Computed values

Calculations on an O atom (neighbours Ga at 1.84 Å (which has 4 O), In at 2.10 Å (4 O), In at 2.15 Å (6 O); 2.65 Å from the defect) at an O vacancy (charge 0; the missing O was bonded to 1 In, 1 Ga and 2 Zn; nearest metals Zn at 2.1 Å, Ga at 2.2 Å, In at 2.3 Å, Zn at 2.4 Å and Zn at 3.0 Å) in low-density a-InGaZnO4 (ρ = 4.75 g/cm³) (1 eV broadening, energy scale calibrated to ZnO's measured peak) with r²SCAN with a full core hole (remark: not checked against measurements; a learned potential made the glass) yield a peak cross-section of the O K-edge absorption (1st of 3 peaks) of 1.04 Mb, a peak cross-section of the O K-edge absorption (2nd of 3 peaks) of 1.10 Mb and a peak cross-section of the O K-edge absorption (3rd of 3 peaks) of 0.55 Mb.